First-principles data

LaAu$_4$Ag in F$\bar{4}$3m
functional: LDA
density of states within about 0.4 eV of the Fermi energy: 0.510 states/eV per atom

ThSi2-type YSi$_2$ in I4$_1$/amd
functional: HSE12s
density of states within about 0.4 eV of the Fermi energy: 0.347 states/eV per atom

Rh2PtAl4 in R-3m
functional: HISS+SOC
density of states within about 0.4 eV of the Fermi energy: 0.214 states/eV per atom

Ir$_4$Co$_3$Ni$_3$ in P4/mmm, 1/1 superlattice
functional: vdW-DF-cx
density of states within about 0.4 eV of the Fermi energy: 1.447 states/eV per atom
spin polarization around the Fermi energy: -12.50 %
maximum site-projected spin moment: 1.412 μ_B

SnSb in Pmna, 2 + 2 superlattice
functional: PBEsol
density of states within about 0.4 eV of the Fermi energy: 0.475 states/eV per atom

LiPdAu in P$\bar{4}$m2, 2/2 superlattice
functional: r2SCAN
density of states within about 0.4 eV of the Fermi energy: 0.386 states/eV per atom

NaCl-type CdTe
functional: PBEsol
density of states within about 0.4 eV of the Fermi energy: 0.440 states/eV per atom

Ta$_3$Rh in Pm$\bar{3}$n
functional: rev-vdW-DF2
density of states within about 0.4 eV of the Fermi energy: 0.688 states/eV per atom

TaTiW$_2$ in Pmma, 2/2 superlattice
functional: r2SCAN
density of states within about 0.4 eV of the Fermi energy: 1.117 states/eV per atom

CuNi in P$\bar{6}$m2, 1/1 superlattice
functional: LDA
density of states within about 0.4 eV of the Fermi energy: 1.104 states/eV per atom

WPtRhCo in Pma2, 2 + 2 superlattice
functional: r2SCAN
density of states within about 0.4 eV of the Fermi energy: 0.637 states/eV per atom
spin polarization around the Fermi energy: -1.60 %
maximum site-projected spin moment: 1.544 μ_B

ordered Hf$_2$OsAl$_{1.5}$In$_{1.5}$ in P$\bar{6}$m2, 1/1 superlattice
functional: HISS
density of states within about 0.4 eV of the Fermi energy: 0.457 states/eV per atom

Hf$_4$GaGe in P4/mbm, 2/2 superlattice
functional: rMS-RPBEl
remark: doubtful
density of states within about 0.4 eV of the Fermi energy: 0.719 states/eV per atom

PtAuAg$_2$ in R3m
functional: r2SCAN+rVV10
density of states within about 0.4 eV of the Fermi energy: 0.340 states/eV per atom

FeB-type TiB
functional: LDA
density of states within about 0.4 eV of the Fermi energy: 0.559 states/eV per atom

TaTiRu$_2$ in Pmma, 1/1 superlattice
functional: HSE06
density of states within about 0.4 eV of the Fermi energy: 0.437 states/eV per atom